Simulation summary

Sc2Pd5Au5 (#12), neutral Pd vacancy (next to 5 Au, 4 Pd and 3 Sc), pure-element reservoirs, 36-atom supercell by PET-OMat-S (machine-learned potential) => defect formation enthalpy ΔHf 1.39 eV